LAK on r²SCAN geometries predicts that an In atom (bonded to 5 O; to 6 O without the defect; 3.95 Å from the defect) at interstitial H (charge -1; as a hydroxyl; nearest metals Ga at 2.4 Å, In at 2.5 Å, In at 2.6 Å, Zn at 2.7 Å and In at 3.0 Å) in amorphous InGaZnO_x (In/Ga/Zn molar ratio 2/1/1) (remark: such values missed their lab check, which had only other elements; a learned potential made the glass; it may ionize in a larger cell; metals trap two of the electrons, and in HSE06 such forms are almost never as stable as charge +1) has a quadrupole coupling C_Q of ¹¹⁵In of -143 MHz.
r²SCAN gives an In atom (with a share of the trapped electrons; neighbours O at 2.09, 2.17, 2.19 and 2.38 Å; nearest metal In at 2.78 Å; 2.77 Å from the defect) at interstitial H (charge -1; as a hydroxyl; nearest metals Zn at 2.4 Å, In at 2.6 Å, In at 2.8 Å, In at 2.9 Å and In at 3.1 Å) in amorphous InGaZnO_x (In/Ga/Zn molar ratio 5/1/6) (remark: such values missed their lab check, which had only other elements; a learned potential made the glass; metals trap two of the electrons, and in HSE06 such forms are almost never as stable as charge +1; includes a lasting rearrangement of the glass) a quadrupole coupling C_Q of ¹¹⁵In of -264 MHz and a field-gradient asymmetry η of 0.44.